Calculated properties

crystal; space group; system; method; remark; result
In at an Ir site in a-Ir45Ta55; -; sample mean, one value per site; r2SCAN; "not checked against measurements; a learned potential made the glass; some hops end in hardly any well; only 2 sites gave a value; sites were chosen for an easy hop of the host's atom"; barrier to jump into a neighbouring Ir vacancy 0.43 eV
Si-Cl bond cleavage in Si(SiH3)3-Cl (cluster model of halogen-etched Si) by aqueous OH⁻; -; direct path (no adduct), 1 extra explicit water, 1 M etchant; r2SCAN-D4/SMD//B3LYP-D4; "this method missed its lab check; with so few waters the separated reactants lie too high, so the etchant seems too reactive"; "complexation free energy at 25 °C (reactant complex minus separated reactants) 28.3 kJ mol⁻¹; free energy of the product complex with respect to the isolated reactants at 25 °C -104.6 kJ mol⁻¹"
IrO(cod)* → IrO* + cod* step on the (100) facet of Ir; -; cod: 1,5-cyclooctadiene; optB88-vdW//rev-vdW-DF2; this method puts whole depositions too far uphill; reaction energy with each species adsorbed separately -0.81 eV
amorphous Ga-Zn oxide (Ga:Zn = 2:1); -; "O atom (bonded to 2 Ga and 1 Zn; 2.78 Å from the defect) at an O vacancy holding one H (charge +1; as H on metal; the missing O was bonded to 2 Ga and 2 Zn; nearest metals Ga at 1.7 Å, Ga at 2.2 Å, Zn at 2.5 Å, Zn at 2.5 Å and Zn at 2.9 Å)"; LAK on r2SCAN geometries; "such values missed their lab check; a learned potential made the glass"; ¹⁷O quadrupolar coupling constant C_Q 6.04 MHz
clean MgO(100) surface; -; "F atom (bonded to Mo; one of 2 alike) of intact adsorbed MoF6, adsorption density 0.71 nm⁻²"; r2SCAN+rVV10; a bond of the surface opens; "d_F-Mo 1.85 Å; height relative to the topmost heavy atom of the surface before adsorption 3.9 Å"
the aqueous oxidation of the Si-Si bond of SiH2(OH)-SiH3 (a cluster model of silicon) by H2O2 with HF; -; 3 further explicit waters, etchant at 1 mol/L, its parts already together, an alternative to the lowest path found, multistep oxidation; LC-ωPBE-D3(BJ)/SMD//B3LYP-D4; this method missed its lab check; free energy of activation ΔG_act (25 °C, max. rise from reactants or any prior minimum) 128.6 kJ mol⁻¹
amorphous InGaZnO_x (In/Ga/Zn molar ratio 1/4/1); -; "O atom (bonded to 2 Ga and 2 Zn; 2.59 Å from the defect) at an O vacancy holding one H (charge -1; as H on metal; the missing O was bonded to 2 Ga and 1 Zn; nearest metals Ga at 1.5 Å, Ga at 1.5 Å, Zn at 2.1 Å, Zn at 3.5 Å and Zn at 3.6 Å)"; HSE06 on r2SCAN geometries; "such values missed their lab check; a learned potential made the glass; metals trap two of the electrons, and in HSE06 such forms are almost never as stable as charge +1; the sign means little, as η is near 1"; ¹⁷O quadrupolar coupling constant C_Q 3.14 MHz
cadmium telluride; -; substitutional Ir impurity at the Cd site; r2SCAN+rVV10 with HSE06 band edges; "spin-orbit coupling matters here, and is left out; less sure for a partly filled d or f shell; a charge may not be stable"; "charge-state transition level (2+/+) referenced to the VBM 0.29 eV; charge-state transition level (2+/+) under the CBM 1.29 eV; charge-state transition level (+/0) referenced to the VBM 0.36 eV; charge-state transition level (+/0) under the CBM 1.22 eV"
reaction CH3C(CH2)CH2* → tmm* + H* on HfN(100); -; tmm: trimethylenemethane; non-spin-polarized r2SCAN+rVV10//rev-vdW-DF2 in VASP; "the same calculation in rev-vdW-DF2 missed its lab check; these minima needn't be the lowest"; "forward reaction barrier relative to the local minimum directly before the TS 1.264 eV; reverse activation energy relative to the adjacent product-side local minimum 0.340 eV"
MgZnO2; Pmc2_1; substitutional Pb impurity at the Mg site, alloy with ordered site occupancies; r2SCAN with HSE06 band edges; -; "E_ZPL (hole capture, initial charge 0) 1.97 eV; lattice relaxation energy for hole capture by the 0 charge state 0.89 eV; classical barrier for nonradiative hole capture in charge state 0 0.33 eV"
additional AlCl on Rh(111) already covered with 9.9 AlCl/nm²; -; lateral cell area: 1.01 nm²; rev-vdW-DF2; "this method missed its lab check on clean surfaces; the layer rearranges into a higher form than its reference, and a lower one may exist"; "adsorption energy, with more negative values meaning stronger binding -1.19 eV; ΔΔE_ads vs. clean surface (positive = weaker binding) 2.14 eV"
electrode reaction [WOCl(OH)2(H2O)2](aq) + e⁻ → [WCl(OH)4(H2O)]⁻(aq); -; -; r2SCAN-D4/SMD//B3LYP-D4 with 12 explicit outer waters; the method's mean absolute error on like measurements is 0.30 V; standard reduction potential on the SHE scale -1.10 V
CoH(PF3)4(ads) on CoSi2(111) (Si-term., 2.7 N(CH3)2/nm² preadsorbed); -; lateral cell area: 1.49 nm²; rev-vdW-DF2; this method missed its lab check on clean surfaces; "adsorption energy, with more negative values meaning stronger binding -0.81 eV; ΔΔE_ads vs. clean surface (positive = weaker binding) -0.26 eV"
a-In-Ga-O (cation ratio In:Ga = 3:1); -; "Ga atom (bonded to 6 O; 2.46 Å from the defect) at interstitial H (charge +1; as a hydroxyl; nearest metals Ga at 2.5 Å, In at 2.5 Å, Ga at 2.7 Å, In at 2.7 Å and Ga at 3.0 Å)"; LAK on r2SCAN geometries; "such values missed their lab check; a learned potential made the glass; includes a lasting rearrangement of the glass"; C_Q (e²qQ/h) of ⁷¹Ga 17.9 MHz
O vacancy with added 2 H near the interface of SiO2 on relaxed Si0.5Ge0.5(001); -; d_int = 0.0 Å (in a-SiO2, from interface #1); HISS; "one site in one model; one charge is only metastable; the passivant doesn't stay bonded at the defect; the same calculation in HSE06 missed its lab check"; "Fermi level position above the Si0.5Ge0.5 VBM where the stable charge state changes between +2 and 0 -1.43 eV; Fermi level position above the Si0.5Ge0.5 VBM where the stable charge state changes between +1 and 0 -3.05 eV"
amorphous InGaZnO_x (In/Ga/Zn molar ratio 3/1/2); -; "O atom (bonded to 2 In and 1 Ga; 2.93 Å from the defect) at an O vacancy (charge +2; the missing O was bonded to 2 In and 1 Zn; nearest metals Zn at 2.2 Å, In at 2.6 Å, In at 2.6 Å, Zn at 2.9 Å and In at 3.1 Å)"; LAK on r2SCAN geometries; "such values missed their lab check; a learned potential made the glass"; ¹⁷O quadrupolar coupling constant C_Q 4.55 MHz
calcium fluoride; Fm-3m; pair made of the F self-interstitial and interstitial H, charge 0, C3v symmetry, local vibrational mode: the 2nd highest of 4, a bend or wag of H across its bond to F, 2-fold degenerate; RPBE at r2SCAN's lattice; -; harm. freq. 1155 cm^-1
(10-14) MgCl2; -; ligand transfer Cl* + HI → I* + HCl, which hands I to a top Mg atom (originally bonded to 5 Cl), A = 1.56 nm² per surface cell; r2SCAN+rVV10; "not checked against measurements; includes a rearrangement after desorption"; energy change on desorption of the gaseous product -0.15 eV
BN; F-43m; Be on B's site next to a vacancy of N, charge +1, spin 1/2, about C3v symmetry, nucleus: B with 4 N at 1.52 to 1.59 Å, 2.58 Å from the atom with the most spin, mean of 6 alike; HSE06; in a test radical the isotropic part was over 25% off the all-electron value; "boron-11 hyperfine tensor eigenvalue closest to zero 0.46 MHz; principal ¹¹B hyperfine coupling constant with the second-largest absolute value 0.57 MHz; principal ¹¹B hyperfine coupling constant with the largest absolute value 2.38 MHz; core-polarization contribution to the ¹¹B isotropic hyperfine coupling constant -0.08 MHz"
a single F adatom on monolayer WS2; -; -; r2SCAN+rVV10; -; "nearest-neighbor S distance at the lowest-energy site 1.87 Å; adatom z coordinate at its ground-state site, with the clean surface's topmost atom at z = 0 1.70 Å; Bader charge at the preferred adsorption site -0.53 e; abs(ms) of the adatom from Hirshfeld partitioning, lowest-energy adsorption site 0.31 Bohr magnetons"
clean GaN(10-10) surface; -; "C atom (in C2H5Al; bonded to 3 H and C) of reacted AlEt3 (split into C2H5Al (on Ga and N) and 2 × C2H5 (on Ga)), adsorption density 1.01 nm⁻²"; r2SCAN+rVV10; other products may be lower; "minimum C–H bond length 1.09 Å; distance from C to its farthest bonded H neighbor 1.10 Å; carbon–carbon bond length 1.54 Å; height relative to the topmost heavy atom of the surface before adsorption 2.8 Å"
pristine TiN(100); -; ordered monolayer of the phosphonic acid C6H6F9O3P (R-PO(OH)2 → RPO3H* + ½ H2, R = 1H,1H,2H,2H-perfluorohexyl), 3.74 molecules/nm², 2 per cell; r2SCAN+rVV10 on rev-vdW-DF2 geometries; not checked against measurements; "reaction energy per molecule relative to the uncoated surface and gas-phase molecules (negative = favorable) -3.93 eV; substrate work function before coating 2.78 eV"
initially bare cubic TaN(100), then modified (added O: 7.8 per nm²); -; recoil ejection of O from the surface, kick along the outward normal to the O atom, which has 2 O-Ta bonds to the surface and is outermost, 0.77 nm² cell at 0 K; r2SCAN+rVV10 on r2SCAN geometries; "not checked against measurements; may be of another electronic state than r2SCAN's; r2SCAN probably overstates the slab's magnetism"; energy cost of removing a neutral oxygen atom with all atomic positions fixed 9.59 eV
gas-phase abstraction Ru(CH2CHCH2)2(cod) + H → Ru(cyclo[CH2CH2CHCHCH2CHCHCH])(CH2CHCH2)2 + H2; -; cod: 1,5-cyclooctadiene; PBE0-D3(BJ)//ωB97X-D3(BJ); the same calculation in ωB97M-V missed its lab check on transition metals' reaction enthalpies; heat of reaction ΔH at 298 K -24.5 kJ mol⁻¹
yttrium at the coincidence-lattice interface of copper (111) with the oxygen-terminated (0001) face of α-quartz SiO2; -; Γ = 1/0.66 atoms/nm², 4:1 interface supercell, twisted by 0°, SiO2 lattice strained 2.8% and 2.8%; PBEsol; "not checked against measurements; an idealized interface, with no sites tried inside the SiO2; may depend strongly on the coverage"; segregation energy at the most stable site, relative to a substitutional site in bulk Cu (negative = favorable segregation) -5.13 eV
polar orthorhombic hafnium oxide; Pca2_1; pair made of a substitutional Si impurity at the Hf site and a substitutional Zr impurity at the Hf site, charge -1, spin 1/2, about C1 symmetry, nucleus: Hf with 7 O at 2.11 to 2.25 Å, 3.28 Å from the atom with the most spin; r2SCAN on HSE06 geometries; "the electron may be partly the host's own; the isotropic part lacks core polarization"; "¹⁷⁷Hf Fermi contact hyperfine interaction 10.4 MHz; dipolar ¹⁷⁷Hf hyperfine coupling constant T (A∥ = a_iso + 2T) 0.72 MHz"
amorphous SiO2 surface carrying 4.1 × 10¹⁴ OH/cm²; -; band of the rock of CH3 bonded to N (one mode per cell) at the reacting site after the step O-H* + (O)2Hf(NEtMe)2* → (O)3Hf(NEtMe)* + HNEtMe (earlier: Hf(NEtMe)4 binds at O-H and loses NEtMe as HNEtMe, then the grafted group loses NEtMe as HNEtMe to another O-H), A_cell = 1.5 nm²; r2SCAN+rVV10; "such values missed their lab check in r2SCAN+rVV10; one small patch, and a learned potential made the glass; the product may have lower forms"; harm. freq. 1131 cm^-1
amorphous In-Ga-Zn oxide (In:Ga:Zn = 10:1:1); -; "O atom (bonded to 3 In; 2.89 Å from the defect) at an O vacancy (charge +2; the missing O was bonded to 2 In and 1 Zn; nearest metals Zn at 1.9 Å, In at 2.2 Å, In at 2.3 Å, In at 3.2 Å and In at 3.5 Å)"; HSE06 on r2SCAN geometries; "such values missed their lab check; a learned potential made the glass"; ¹⁷O quadrupolar coupling constant C_Q 2.91 MHz
the aqueous cleavage of the Si-Si bond of Si(OH)2-Si on an edge of a ten-atom cage cut from silicon and capped with H, as on a (100) face (a cluster model of silicon) by HF with H3O⁺; -; 3 further explicit waters, etchant at 1 mol/L, its parts already together, associative path; r2SCAN-D4/SMD//B3LYP-D4; "this method missed its lab check; the change with temperature is unreliable; a lower path may exist"; log₁₀(k_TST/s⁻¹) per bond (80 °C, [preassociated etchant] = 1 M) -1.1
HfO2 (polar orthorhombic, Pca2_1) co-doped with Al on 6.25% and Gd on 6.25% of cation sites, with charge-compensating vacancies on 3.12% of the O sublattice; -; stress-free, one Hf28Al2Gd2O62 SQS, monodomain, 1 = long axis, 3 = polarization direction with fluorite as the nonpolar reference; r2SCAN+rVV10; "not checked against measurements; the polar phase is strongly distorted"; "elastic modulus C11 277 GPa; elastic modulus C22 409 GPa; elastic modulus C33 400 GPa; elastic modulus C23 131 GPa; elastic modulus C13 84 GPa; elastic modulus C12 115 GPa"
wurtzite GaN with As on 4.17% of the anion sites; -; stress-free, Ga48N46As2 cell, uniform polarization reversal through the layered hexagonal structure; r2SCAN+rVV10; -; "saddle-point volume per cation site 23.19 Å³; c/a ratio at the transition state 1.460; calculated band-gap energy (at the transition state) 1.58 eV"
rearranged form of bare β-Si3N4(0001); -; one impact of a neutral 25 eV Cl atom, incident along the normal, on a line that passes 1.78 Å from N 0.8 Å below the top and 0.46 Å from Si 1.9 Å below the top, slab at 0 K, depths below the host's highest atom, negative above it; r2SCAN molecular dynamics; one trajectory, not a mean; "potential energy gain after 0.8 fs -0.37 eV; potential energy gain after 6.1 fs -0.63 eV; potential energy gain after 11.4 fs -0.74 eV; potential energy gain after 16.8 fs 0.87 eV; potential energy gain after 22.8 fs 9.82 eV; potential energy gain after 25 fs 13.72 eV"